[PBEsol] VPtGa [Cmcm], -4.5% uniaxial strain along [010]: calculated band gap = 0.00 eV
[SG4] tetragonal Pt3Sc4Zn [P4/mmm], (001) in-plane biaxial strain of -1.6%: calculated band gap = 0.00 eV
[HSE06+D3(BJ)] C12H4Cl4S4 [P21/c], at 4 GPa: calculated band gap = 3.14 eV
[HSE06+D3(BJ)] orthorhombic CrRhTe [Cmcm], at a pressure of 4 GPa: calculated band gap = 0.00 eV
[HSE06+D3(BJ)] triclinic C3H10Cl2N2O4 [P-1]: calculated band gap = 7.59 eV
[evGW0@r2SCAN] triclinic Ag4O8SiSnZn2 [P1]: calculated band gap = 1.66 eV
[HSE06@PBE] trigonal C2SiZr [P3m1], (0001) in-plane biaxial strain of +0.75%: calculated band gap = 1.03 eV
[WC] orthorhombic Cu4HgMgSe4Sn2Te4 [Amm2]: calculated band gap = 0.00 eV